DFT-PBEsol gives CaAgSn$_3$ (I4mm, No. 107) a min. optical phonon freq. at Γ (imag. as negative) of 24.80 cm-1.
DFT-PBEsol predicts that Cs$_3$H$_2$F (P-3m1, No. 164) has a min. optical phonon freq. at Γ (imag. as negative) of 35.16 cm-1, a one-third of the trace of the high-frequency dielectric tensor of 2.952, an orientationally averaged refractive index in the long-wavelength limit of 1.718 and a n$_e$ − n$_o$ of -0.003.
r2SCAN+rVV10 gives Na3VS2Se2 (Fmm2) an average electron effective mass of 1.03 mₑ.
DFT-PBEsol gives Ca$_3$NF$_3$ (Pm-3m, No. 221) an average electron effective mass of 0.47 mₑ.
rVV10 predicts that GaAlS$_2$Se (Cm, No. 8) ((100) in-plane biaxial strain of +1%) has a volume per atom of 23.7 Å^3/atom.
DFT-PBEsol predicts that MgCdZnS$_3$ (P3m1, No. 156) has a K$_0$ of 64 GPa.
DFT-HSE06 gives ZrTaSi (I4/mmm, No. 139) an E$_f$ of -0.82 eV/atom.
MACE-MPA-0 (machine-learned potential) gives SiGe3 (R3m) (+3% biaxial strain in the (0001) plane) a volume per atom of 23.6 Å^3/atom.